First-principles data

TiN (titanium mononitride) (space group Fm3̄m), atomic oxygen adsorbed on the (100) surface, stepped (501) surface, unreconstructed, step direction [010], 10.5 Å terrace width, O midway across the terrace with 8.4 Å of step per O, bonded to 1 N and 2 Ti on the terrace by DFT-PBEsol (remark: not checked against measurements; on a coarse k-mesh; may be a saddle) => energy above its best site in the terrace's middle 1.81 eV